Calculated properties

Ti4AgZn (P4/mmm), (110) surface, 8.3 Å film; r2SCAN+SOC; calculated E_g: 0.0 eV
LaPtNi2 (C2/m); r2SCAN meta-GGA; average DOS within approximately ±0.4 eV of the Fermi level: 0.805 states/eV per atom
Tl2InN3O6 (C2); MACE-MPA-0 (machine-learned potential); ΔE_f: -0.5 eV/atom
Sr3SbO6 (R-3), Y substituting for Sr (site 1 of 2), 1 in 12; r2SCAN meta-GGA; average DOS within approximately ±0.4 eV of the Fermi level: 0.717 states/eV per atom
AsSe2 (No. 12); DFT-LDA; calculated E_g: 0.5 eV
MnFe3Si4 (No. 146), Fe-site Co, on 1 of 12 sublattice sites; GGA-PBEsol; unit-cell edge length a: 6.244 Å; c-axis lattice parameter: 7.654 Å; average nearest-neighbor distance at the 13-coordinate dopant site: 2.530 Å; relative change in volume per atom: -0.045 %
(11-20) MgLaNi2Ga2 surface (No. 164), 6.3 Å thick layer; vdW-DF-C09; vacuum work function: 3.6 eV
dinickel silicide (No. 59), neutral vacancy on the Ni sublattice (12-fold site), 36-atom cell, Si-rich growth conditions; SOGGA11 (remark: doubtful: it includes the strain energy of another functional's geometry); E_f: -0.5 eV